DFT results

hybrid DFT (HSE06) run on 2H delafossite AlAgO2, platinum atom occupying an aluminum lattice site (Pt_Al), 12.5% Pt doping (remark: doubtful) finished: total spin moment per cell = 0.500 Bohr magnetons, largest single-site spin moment (m_max) = 0.270 Bohr magnetons
r²SCAN-L run on rhombohedral ScF3 (R-3c), neutral interstitial hydrogen (H_i), supercell of 32 atoms finished: total spin moment per cell = 1 Bohr magnetons, largest single-site spin moment (m_max) = 0.381 Bohr magnetons
PBEsol+U run on rhombohedral FeLa2LiO6 (R-3), hafnium atom occupying a lanthanum lattice site (Hf_La), on 1 of 8 sublattice sites (remark: not the ground state) finished: total spin moment per cell = 13 Bohr magnetons, largest single-site spin moment (m_max) = 3.288 Bohr magnetons
DFT (r2SCAN) run on trigonal ordered In0.75Ga0.25As (P3m1), germanium atom occupying a gallium lattice site (Ge_Ga), on 1 of 4 sublattice sites (remark: doubtful: the moment doesn't fit the electron count, so bands are partly filled on this k-mesh) finished: total spin moment per cell = 0.667 Bohr magnetons, largest single-site spin moment (m_max) = 0.113 Bohr magnetons
DFT (LDA) run on beta-TaLi3O4, rhenium atom occupying a tantalum lattice site (Re_Ta), on 1 of 4 sublattice sites finished: total spin moment per cell = 2 Bohr magnetons, largest single-site spin moment (m_max) = 1.275 Bohr magnetons
r²SCAN+D3(BJ)-ATM run on SrSiO3 (Pm-3m), Mo substituting for Si, 1 in 8 finished: total spin moment per cell = 2 Bohr magnetons
DFT-PBEsol run on hexagonal CuKSe (P63/mmc), phosphorus atom occupying a selenium lattice site (P_Se), on 1 of 8 sublattice sites (remark: doubtful) finished: total spin moment per cell = 0.224 Bohr magnetons, largest single-site spin moment (m_max) = 0.028 Bohr magnetons
DFT (r2SCAN) run on trigonal NiRu2Ba3O9 (P-3m1), neutral nickel antisite on the ruthenium site (Ni_Ru), supercell of 30 atoms (remark: not the ground state) finished: total spin moment per cell = 12 Bohr magnetons, largest single-site spin moment (m_max) = 1.706 Bohr magnetons
r²SCAN+rVV10 run on Cs2MgI4 (I4/mmm), neutral Mg vacancy, 35-atom cell (remark: doubtful: the moment doesn't fit the electron count, so bands are partly filled on this k-mesh) finished: total spin moment per cell = 1.5 Bohr magnetons, largest single-site spin moment (m_max) = 0.284 Bohr magnetons
DFT (r2SCAN) run on Rb2LiAsO4 (Cmc21), N substituting for O (site 3 of 3), 1 in 24 (remark: doubtful: the cell isn't fully relaxed) finished: total spin moment per cell = 1 Bohr magnetons, largest single-site spin moment (m_max) = 0.638 Bohr magnetons
r²SCAN+D3(BJ) run on hexagonal SrHOBr (P63mc), nitrogen atom occupying an oxygen lattice site (N_O), on 1 of 8 sublattice sites finished: total spin moment per cell = 1 Bohr magnetons
r²SCAN+rVV10 run on trigonal ordered Hf0.4Zr0.2Ti0.4S2 (P3m1), bromine atom occupying a sulfur lattice site (Br_S) (site 8 of 10), on 1 of 30 sublattice sites (remark: doubtful) finished: total spin moment per cell = 0.435 Bohr magnetons, largest single-site spin moment (m_max) = 0.062 Bohr magnetons
r²SCAN+rVV10 run on rhombohedral Ni2FeRhO6 (R3), ruthenium atom occupying a rhodium lattice site (Ru_Rh), on 1 of 4 sublattice sites (remark: doubtful) finished: total spin moment per cell = 27 Bohr magnetons, largest single-site spin moment (m_max) = 3.852 Bohr magnetons
DFT-PBEsol run on orthorhombic CuLaCaSe2Te (Cmcm), arsenic atom occupying a tellurium lattice site (As_Te), on 1 of 6 sublattice sites (remark: doubtful: the moment doesn't fit the electron count, so bands are partly filled on this k-mesh) finished: total spin moment per cell = 0.576 Bohr magnetons, largest single-site spin moment (m_max) = 0.106 Bohr magnetons
r²SCAN+rVV10 run on trirutile Ta2NiO6, carbon atom occupying a nickel lattice site (C_Ni), on 1 of 4 sublattice sites finished: total spin moment per cell = 6 Bohr magnetons, largest single-site spin moment (m_max) = 1.704 Bohr magnetons
DFT (r2SCAN) run on triclinic Cu5Sc5O13 (P1), zinc atom occupying a copper lattice site (Zn_Cu) (site 5 of 5), on 1 of 10 sublattice sites finished: total spin moment per cell = 5 Bohr magnetons, largest single-site spin moment (m_max) = 0.621 Bohr magnetons
r²SCAN+rVV10 run on In2Si2O7 (Fd-3m), Cu substituting for Si, 1 in 8 finished: total spin moment per cell = 1 Bohr magnetons, largest single-site spin moment (m_max) = 0.510 Bohr magnetons
DFT (r2SCAN) run on Sr2CaSbBr3 (P4/mmm), neutral Ca vacancy, 28-atom cell (remark: doubtful: the moment doesn't fit the electron count, so bands are partly filled on this k-mesh) finished: total spin moment per cell = 1.332 Bohr magnetons, largest single-site spin moment (m_max) = 0.296 Bohr magnetons
r²SCAN+D4 run on orthorhombic Ba2SiO4 (Pnma), B substituting for Si, 1 in 4 finished: total spin moment per cell = 1 Bohr magnetons, largest single-site spin moment (m_max) = 0.508 Bohr magnetons
AM05 run on trigonal Al5GaN6 (P3m1), neutral nitrogen monovacancy (V_N) (site 6 of 6), supercell of 48 atoms (remark: doubtful) finished: total spin moment per cell = 0.182 Bohr magnetons, largest single-site spin moment (m_max) = 0.036 Bohr magnetons
rSCAN run on tetragonal RaHN (I4mm), carbon atom occupying a nitrogen lattice site (C_N), on 1 of 8 sublattice sites finished: total spin moment per cell = 1 Bohr magnetons, largest single-site spin moment (m_max) = 0.391 Bohr magnetons
SCAN+rVV10 run on rhombohedral NbBiBa2O6 (R3), neutral barium monovacancy (V_Ba) (site 2 of 2), supercell of 30 atoms (remark: doubtful) finished: total spin moment per cell = 0.250 Bohr magnetons, largest single-site spin moment (m_max) = 0.066 Bohr magnetons
N12 run on pyrite-type SnO2 (Pa-3), zinc atom occupying a tin lattice site (Zn_Sn), on 1 of 16 sublattice sites finished: total spin moment per cell = 2 Bohr magnetons, largest single-site spin moment (m_max) = 0.171 Bohr magnetons
TASK run on tetragonal HgRb2O2 (I4/mmm), gallium atom occupying a mercury lattice site (Ga_Hg), on 1 of 9 sublattice sites finished: total spin moment per cell = 0.993 Bohr magnetons, largest single-site spin moment (m_max) = 0.183 Bohr magnetons
BLYP run on hexagonal GaBaBO3F2 (P63/m), sodium atom occupying a barium lattice site (Na_Ba), on 1 of 6 sublattice sites finished: total spin moment per cell = 0.999 Bohr magnetons, largest single-site spin moment (m_max) = 0.094 Bohr magnetons
optB88-vdW run on monoclinic PtRb2Te2 (C2/m), lithium atom occupying a platinum lattice site (Li_Pt), on 1 of 7 sublattice sites (remark: doubtful) finished: total spin moment per cell = 0.447 Bohr magnetons, largest single-site spin moment (m_max) = 0.079 Bohr magnetons
DFT (LDA) run on monoclinic ordered Sc0.2In0.4Al0.4N (Cm), neutral aluminum monovacancy (V_Al) (site 2 of 2), supercell of 30 atoms (remark: doubtful) finished: total spin moment per cell = 0.000 Bohr magnetons, largest single-site spin moment (m_max) = 0.000 Bohr magnetons
DFT (r2SCAN) run on Ta2SnO6 (C2/c), Cr substituting for Ta, 1 in 8 finished: total spin moment per cell = 1 Bohr magnetons
DFT-PBEsol run on 21R-SiC (R3m), sodium atom occupying a silicon lattice site (Na_Si) (site 6 of 7), 3.57% Na doping finished: total spin moment per cell = 1 Bohr magnetons, largest single-site spin moment (m_max) = 0.248 Bohr magnetons
DFT-PBEsol run on MgZn6O7 (Imm2), neutral Zn vacancy (site 2 of 3), 28-atom cell (remark: doubtful: the moment doesn't fit the electron count, so bands are partly filled on this k-mesh) finished: total spin moment per cell = 1.756 Bohr magnetons, largest single-site spin moment (m_max) = 0.302 Bohr magnetons
r²SCAN+D3(BJ)-ATM run on tetragonal ordered Sr0.5Ca0.5O (P4/mmm), phosphorus atom occupying an oxygen lattice site (P_O) (next to 2 Ca and 4 Sr), on 1 of 16 sublattice sites finished: total spin moment per cell = 1 Bohr magnetons, largest single-site spin moment (m_max) = 0.559 Bohr magnetons
WC run on monoclinic PtZnLa2O6 (C2/m), aluminum atom occupying a zinc lattice site (Al_Zn), on 1 of 4 sublattice sites (remark: doubtful: the moment doesn't fit the electron count, so bands are partly filled on this k-mesh) finished: total spin moment per cell = 0.775 Bohr magnetons, largest single-site spin moment (m_max) = 0.209 Bohr magnetons